* alpha-MoB2 [P6/mmm, #191]: r2SCAN meta-GGA D(E) averaged from about 0.2 eV below to about 0.2 eV above E_F 0.478 states/eV per atom, average electron speed at the Fermi level 6.657 10⁵ m/s